{"formula": "fluorite-type CoSi₂", "case": "+2.4% biaxial strain in the (001) plane, other dimensions held", "xc": "r²SCAN", "remark": "without LO-TO splitting", "highest Γ-point phonon frequency [1/cm]": 323}